Simulation summary

According to r2SCAN+rVV10 + harmonic transition-state theory on rescaled rev-vdW-DF2 geometries and vibrations, near-surface outward diffusion of atomic H in the Al-terminated RuAl(100) slab (1.4 H atoms/nm², from its most stable site up to 2.15 Å deep to that on the surface, no tunneling) (remark: not checked against measurements; has an imaginary mode, so a lower structure may lie near) has a lg(k/s⁻¹) at 200 °C of 4.5, a lg(k/s⁻¹) at 300 °C of 5.6 and a lg(k/s⁻¹) at 400 °C of 6.4.
According to r2SCAN+rVV10, the reaction Si2H6(g) + H* → SiH3* + SiH4(g) (exchange with a surface group; the molecule's Si atom gives one of its own H atoms to the leaving group, and takes the surface's) at a surface Si atom on H-covered Si(110) (1.25 nm² cell) has a Si–Si distance for the bond formed in the reaction, in the product of 2.36 Å and a new Si-H bond length in the product of 1.48 Å.
According to ωB97M-V//ωB97X-D3(BJ), the dissociation of gaseous BF(OH)2 into BF(OH) and OH (remark: not checked against measurements) has a bond dissociation energy at 0 K of 6.38 eV.
At the r2SCAN+rVV10 level, AlMe3 adsorbed on amorphous Si3N4 with 4.3 NH2 and 4.3 NH per nm² (coverage 0.86 per nm², intact) (remark: one small patch, and a learned potential made the glass; the surface is metastable, as it has a lower form) shows an adsorbate charge state from Bader charge analysis (net charge, electron gain negative) of 0.01 e and an adsorbate-induced shift of the vacuum level of 0.94 eV.